First-principles data

4H-silicon carbide, Si_C-S_C associate, 4H polytype, charge +2, C1 symmetry, local vibrational mode: the 3rd highest of 3, mainly a stretch of Si-Si, in a phonon gap | DFT-r2SCAN (remark: its lab check passed, but had no case like this) | harmonic wavenumber 652 cm-1 | harmonic wavenumber for ²⁸Si → ³⁰Si isotopic substitution at the Si atom of the defect 645 cm-1 | harmonic wavenumber with ³⁰Si in place of ²⁸Si at one Si 2.15 Å from the defect's Si 646 cm-1
a-In-Zn-O (cation ratio In:Zn = 1:3), In atom (with a share of the trapped electrons; neighbours O at 2.20, 2.28, 2.29, 2.30 and 2.47 Å; nearest metal Zn at 2.68 Å; 2.16 Å from the defect) at an O vacancy holding one H (charge -1; as H on metal; the missing O was bonded to 1 In and 3 Zn; nearest metals Zn at 1.9 Å, Zn at 2.0 Å, Zn at 2.1 Å, In at 2.2 Å and Zn at 3.1 Å) | DFT-r2SCAN (remark: not checked against measurements; a learned potential made the glass; it may ionize in a larger cell; metals trap two of the electrons, and in HSE06 such forms are almost never as stable as charge +1; without the cell's charged background, about 0.2 eV higher per unit of positive charge; with the core hole its sign may differ) | In 1s XPS binding energy shift (initial-state approximation) referenced to the mean of all In sites in the defect-free film 0.01 eV | initial-state In 1s core-level binding energy shift relative to the same atom in the defect-free structure 0.12 eV
hydroxylated wurtzite ZnO(0001), with 5.6 bridging OH per nm², reaction O-In(acac)2* + H2O → O-In(OH)(acac)* + Hacac (co-reactant's ligand exchange; following O-H* + In(acac)3 → O-In(acac)2* + Hacac; the grafted In is bonded to one O and one OH of the surface), 1.08 nm² cell | transition-state theory on HSE06-D3(BJ)//r2SCAN+rVV10 (remark: r2SCAN+rVV10 missed its lab check on barriers; a lower path may exist; the polar slab has an unscreened field; the products lie above the transition state) | log10 of the rate coefficient in s⁻¹ for the barrier crossing out of an intermediate at 400 °C 5.9
polar orthorhombic hafnium oxide in Pca21, H_i-La_Hf associate, lowest formation energy configuration for each q | DFT-r2SCAN (remark: not checked against measurements) | P_min (q = -2, EF at VBM), lowest principal value of the elastic dipole tensor Pij (P > 0 for expansion) 16.0 eV | intermediate principal value of the elastic dipole tensor (positive = expansive) for charge state -2, Fermi level at the VBM 19.7 eV | largest eigenvalue of the defect force-dipole tensor at charge -2, with the Fermi level at the valence band edge (positive when the defect expands the lattice) 33.8 eV
β-phase Si3N4 (0001) surface with areal densities of 6.0 NH2/nm² and 6.0 NH/nm², band of the twist of CH2 bonded to C and Ru (mixed with the rock of CH2 bonded to C and Ru; the lower in wavenumber of 2 such; one mode per cell) at the reacting site after the step Ru(dmbd)(CO)3 → Ru(dmbd)(CO)2* + CO (dmbd = 2,3-dimethylbutadiene), computational cell 1.5 nm² in area | r2SCAN+rVV10 (remark: such values missed their lab check in r2SCAN+rVV10; the product may have lower forms) | harmonic wavenumber 777 cm-1
a-In-Ga-O (cation ratio In:Ga = 1:5), O atom (bonded to 1 In and 2 Ga; 2.90 Å from the defect) at an O vacancy holding one H (charge +1; as H on metal; the missing O was bonded to 1 In and 2 Ga; nearest metals Ga at 1.8 Å, In at 2.3 Å, Ga at 3.0 Å, Ga at 3.6 Å and Ga at 3.7 Å) | DFT-r2SCAN (remark: such values missed their lab check; a learned potential made the glass; includes a lasting rearrangement of the glass; the sign means little, as η is near 1) | ¹⁷O NMR quadrupolar coupling parameter C_Q -4.77 MHz | electric field gradient asymmetry parameter 0.98
Ga2O3 (amorphous), Ga atom (bonded to 4 O at 1.84 to 1.86 Å) (the higher in coupling of 2 such), defect-free, melt-quenched sample 7 | r2SCAN with semicore states (remark: such values missed their lab check; a learned potential made the glass) | ⁷¹Ga C_Q 12.2 MHz
amorphous In-Zn oxide (In:Zn = 5:1), In atom (with a share of the trapped electrons; neighbours O at 2.10, 2.17 and 2.21 Å; nearest metal In at 2.82 Å; 3.06 Å from the defect) at interstitial H (charge -1; as a hydroxyl; nearest metals In at 2.6 Å, In at 2.8 Å, In at 2.8 Å, In at 2.8 Å and In at 2.8 Å) | r2SCAN ΔSCF (remark: not checked against measurements; a learned potential made the glass; it may ionize in a larger cell; metals trap two of the electrons, and in HSE06 such forms are almost never as stable as charge +1; includes a lasting rearrangement of the glass; without the cell's charged background, about 0.2 eV higher per unit of positive charge) | ΔBE(In 3d) relative to the In mean in the defect-free film -0.29 eV
α-cristobalite SiO2(101) with 4.9 single silanols per nm², band of the O-H stretch of OH bonded to Mg and Si (one mode per cell) at the reacting site after the step O-SiMe3* + MgCp2 → O-Mg(C5H5)* + Si(C5H5)Me3 (earlier: SiMe3(NMe2) binds at O-H and loses NMe2 as HNMe2), 1.6 nm² cell | DFT-PBEsol (remark: such values missed their lab check in r2SCAN+rVV10; the product may have lower forms) | harmonic wavenumber 3640 cm-1
bare tetragonal SrTiO3(001), SrO-ended, ordered monolayer of the sulfonic acid C8H18O3S (R-SO3H → RSO3* + H*, R = octyl, H* on a surface anion), 2.2 molecules per square nanometre, with 2 in the computational cell | BEEF-vdW on rev-vdW-DF2 geometries (remark: not checked against measurements) | ΔE_rxn per molecule (vs uncoated surface + gas, negative if favourable) -3.35 eV
gallium nitride (GaN), Ge_Ga-Fe_Ga associate, charge +1, spin 5/2, about Cs symmetry, nucleus: Ga with 4 N at 1.93 to 1.99 Å, 3.18 Å from the atom with the most spin, mean of 2 alike | DD-PBE0 on HSE06 geometries (remark: the isotropic part lacks core polarization) | isotropic hyperfine parameter a(⁶⁹Ga) 7.63 MHz | dipolar hyperfine coupling T(⁶⁹Ga) (A∥ = A_iso + 2T) 1.11 MHz
amorphous phase of GeO2, reaction Ge-O + CH3OH → Ge-OCH3 + H-O of one molecule with one Ge-O bond, a single typical 1.76 Å bond between the attacked Ge (bound to 4 O) and the leaving O (bound to 2 Ge, bond angle 116°) | r2SCAN+rVV10 (remark: a learned potential made the glass) | ZPE correction to the energy of the reactant complex (relative to the isolated molecule and pristine glass) 0.11 eV | ZPVE contribution to the reaction energy ΔEr (w.r.t. the gas-phase reactant and guest-free glass) 0.07 eV
Nb diffusion along the Σ17 (530)[001] symmetric tilt grain boundary in bcc Mo | DFT-r2SCAN (remark: this method missed its lab check; may depend on the cell's width) | Em^[3-50] (Nb interstitial/interstitialcy) 2.13 eV
one additional Cl atom incorporated in an amorphous Ru70Ta30 matrix, in one cell, at the highest saddle of the easiest endless path, with nearby atoms Ru 2.27, Ru 2.28, Ru 2.31, Ta 2.46, Ru 2.60, Ru 2.69, Ta 2.93 Å away, without zero-point energy | PBEsol on rescaled r2SCAN geometries (remark: not checked against measurements; an unconverged hop may be higher; for H in metallic glasses such barriers are mostly above the measured ones; a learned potential made the glass) | Ea for permeation from Cl2(g) per atom 2.46 eV | diffusion activation energy 1.98 eV
pristine (010) facet of Pnma NiSi (smallest lattice constant b), C atom (in C6H7; bonded to H and 2 C, and to Si of the surface) of reacted Pt(MeCp)Me3 (split into C2H6Pt (on Ni and Si), C6H7 (on Ni and Si) and CH3 (on Si)), adsorbed at an areal density of 0.89/nm² | RPBE ΔSCF on r2SCAN+rVV10 geometries (remark: its lab check passed, but had no case like this; the thin slab distorts; the surface is metastable, as it has a lower form; other products may be lower) | EB(C 1s) (EF = 0, calibrated to one experimental line) 284.25 eV
O vacancy with 2 N in place of 2 O beside it near the interface of orthorhombic HfO2(100) on amorphous SiO2, at a depth of 0.3 Å in orthorhombic HfO2, measured from interface 1 | DFT-r2SCAN (remark: one site in one model; one charge is only metastable; a lower electronic state wasn't relaxed; includes a wider rearrangement of the stack; the same calculation in HSE06 missed its lab check) | Et − EV (+4/+3, o-HfO2) -0.15 eV